Calculated properties

PET-OMAD-S (machine-learned potential) run on AlIn2N2P (Imm2, #44) (remark: without LO-TO splitting) finished: top zone-centre optical mode = 555 cm-1